DFT results

cerium osmium silicide CeOsSi<sub>3</sub> (I4mm), (100) slab, 10.4-Å-thick slab; mBEEF (remark: doubtful: it includes the strain energy of another functional's geometry); surface energy γ: 1.5 J/m^2
intermetallic RhCu<sub>5</sub> (Cmmm), (100) slab, 5.5-Å-thick slab; DFT-PBEsol; surface energy γ: 2.0 J/m^2
indium antimonide In<sub>3</sub>Sb<sub>2</sub> (P-3m1), (10-10) slab, 8.5-Å-thick slab; DFT (LDA) (remark: doubtful: it includes the strain energy of another functional's geometry); surface energy γ: 0.6 J/m^2
intermetallic Ca<sub>2</sub>Pd<sub>6</sub>Ga (C2/m), (001) slab, 5.9-Å-thick slab; r2SCAN+D3(BJ)-ATM; surface energy γ: 1.2 J/m^2
intermetallic MgScHfFe (P4mm), (110) slab, 8.6-Å-thick slab; DFT (r2SCAN); surface energy γ: 1.4 J/m^2
scandium silver germanide ScAgGe (P-6m2), (11-20) slab, 6.5-Å-thick slab; hybrid DFT (HSE06) (remark: doubtful: it includes the strain energy of another functional's geometry); surface energy γ: 1.3 J/m^2
intermetallic Zr<sub>3</sub>CoNi<sub>2</sub>Al<sub>3</sub> (P-62m), (10-10) slab, 11.7-Å-thick slab; MS-B86bl (remark: doubtful: it includes the strain energy of another functional's geometry); surface energy γ: 2.1 J/m^2
LaCO (C2/m), (010) slab, 4.0-Å-thick slab; DFT (r2SCAN) (remark: doubtful: it includes the strain energy of another functional's geometry); surface energy γ: 0.8 J/m^2